{"formula": "S2 Sc2 Se1", "sg": "Immm, No. 71", "xc": "derived from HSE06 and from r2SCAN's bands fitted to HSE06's (with spin-orbit coupling)", "computed band gap with SOC [eV]": 2.08}
{"formula": "Bi2OSe2", "sg": "P4/nmm", "case": "temperature: 600, carriers: electrons, doping: 19", "xc": "r2SCAN", "computed band gap with SOC [eV]": 0.31}